Crystal & Space group & Case & Theory & Remark & Result \\
\hline
CuYP & I4_1md & - & r2SCAN+SOC & - & formation energy -1.2 eV per atom \\
WTa3S7Se & Cm & N at the S position (site 6 of 7), 1/21 substitution & PET-OMAD-S (machine-learned potential) & doubtful: it includes the strain energy of another functional's geometry & substitution energy 1.3 eV \\
Al5GaP3Sb3 & Pmm2 & - & HSEsol & - & theoretical band gap 0.7 eV \\
Al4P2AsSb & I-4 & neutral Al-on-As antisite defect, 40-atom simulation cell & HSE & doubtful & theoretical widest gap near the Fermi level 0.616 eV \\
Ga7N3As4 & R3 & - & PET-OMAD-S (machine-learned potential) & - & volume 17 Å³ per atom \\
chalcopyrite-type ZGP & - & Ag at the Ge position, 1/8 substitution & r²SCAN & - & lattice constant a 5.439 Å; lattice constant c 10.80 Å; mean distance from the doped site to its 4 nearest neighbours 2.428 Å; change in volume per atom 0.475 % \\
Al3Pd2Sc3Si & P31m & Au at the Pd position, 1/12 substitution & MACE-MPA-0 (machine-learned potential) & - & substitution energy 0.1 eV \\
Hf2Zr2CN & Cmmm & (100) surface, 11.3 Å film & r2SCAN+SOC & doubtful: it includes the strain energy of another functional's geometry & surface energy 2.2 J/m² \\
Bi2SrLi4 & C2/m & - & GGA-PBEsol & - & lattice constant a 8.282 Å; lattice constant b 4.788 Å; lattice constant c 8.910 Å; density 5.272 g/cm³; mean distance to the nearest neighbour 2.907 Å; mean distance from Sr to its 14 nearest neighbours 3.576 Å \\
HfY2CaAs4 & P2/m & Ta at the Hf position, 1/4 substitution & AM05 & - & density of states within about 0.4 eV of the Fermi level 0.199 states/eV per atom \\
Pb2MgSe3 & P-3m1 & (10-10) surface, 7.2 Å thick & r2SCAN+SOC & - & surface energy 0.4 J/m² \\
Cu2BeCl4 & I-42m & neutral Be monovacancy, 35-atom simulation cell & OFR2 & - & net spin moment of the cell 2 μB; largest spin moment on one atom 0.173 μB \\
Sc4AgZnGa2 & R-3m & neutral Sc-on-Ga antisite, 32-atom cell, from the pure elements & LDA & doubtful: it includes the strain energy of another functional's geometry & formation energy 2.2 eV \\
calcium zinc oxysulfide (CaZnOS) & P6_3mc & (11-20) surface, 5.6 Å thick & SevenNet-l3i5 (machine-learned potential) & - & surface energy 0.7 J/m² \\
NbTa6N7 & Amm2 & neutral N self-interstitial, 28 atoms per supercell, pure elements as reference & PET-MAD-S 1.6 (machine-learned potential) & - & formation energy 4.8 eV \\
Sc6Ga2N & Fm-3m & Zn substituting for Ga, 1 in 8 & r²SCAN & - & substitution energy 0.8 eV \\
CuAuPd4 & P4/mmm & (101) surface, 10.7 Å thick & LDA & - & work function 5.3 eV \\
Al8Pt4RhIr & P2/m & - & optB88-vdW & - & theoretical band gap 0.0 eV \\
SnPb2SSe2 & Imm2 & (100) surface, 8.5 Å thick & MS-PBEl & - & electron affinity 3.3 eV \\
PbCd2STe2 & P3m1 & (11-20) surface, 9.3 Å film & MACE-MPA-0 (machine-learned potential) & - & surface energy 0.2 J/m² \\
In3GaP2Sb2 & R3m & (11-20) surface, 6.5 Å film & HSE & - & ionization potential 5.3 eV \\
FeCo4Ni3 & R3m & - & r²SCAN & - & formation energy 0.0 eV per atom \\
θ-CuAl2 & I4/mcm & neutral Al-on-Cu antisite defect, Al-rich environment, 24 atoms per supercell & AM05 & doubtful: it includes the strain energy of another functional's geometry & formation energy 0.5 eV \\
W3Se5Te & Cm & - & PET-OMat-S+D3(BJ) (machine-learned potential) & - & bulk modulus 53 GPa \\